DFT results

Calculations on C on O's site next to interstitial F in monoclinic HfO2 [P21/c] with DFT (r2SCAN) (remark: C_O–F_i(+1) can rearrange into a lower defect; C_O–F_i can rearrange into a lower defect) yield a metastable transition level above valence band (+2/+1) of 1.91 eV. Calculations on Ca on Zr's site next to Mg on Zr's site in monoclinic ZrO2 [P21/c] with hybrid DFT (HSE06) (remark: the host may rearrange around Ca_Zr–Mg_Zr(-2)) yield a metastable transition level above valence band (-2/-3) of 2.27 eV and a metastable transition level below conduction band (-2/-3) of 2.94 eV. With DFT (r2SCAN), we obtain for a complex of substitutional Cl on the O site and an interstitial H atom in corundum (Al2O3) a metastable transition level above valence band (+2/+1) of 5.29 eV and a metastable transition level above valence band (+1/0) of 3.37 eV. Calculations on substitutional C on the O site in hexagonal La2O3 with DFT (r2SCAN) yield a metastable transition level above valence band (+1/0) of 2.09 eV. With DFT (r2SCAN), we obtain for a complex of substitutional Al on the Si site and an interstitial K atom in α-quartz SiO2 [No. 154] (remark: the host may rearrange around Al_Si–K_i(-2); some electrons of Al_Si–K_i(-2) may be the host's own) a metastable transition level above valence band (-1/-2) of 5.13 eV. With hybrid DFT (HSE06), we obtain for a complex of substitutional Al on the Zr site and substitutional Mg on the Hf site in HfZrO4 [No. 7] (ordered arrangement of the alloy atoms) (remark: Al_Zr–Mg_Hf can rearrange into a lower defect) a metastable transition level above valence band (-2/-3) of 1.50 eV and a metastable transition level below conduction band (-2/-3) of 4.08 eV.